Simulation summary

## InB2 (P6/mmm)
MGGAC results
computed band gap: 0.00 eV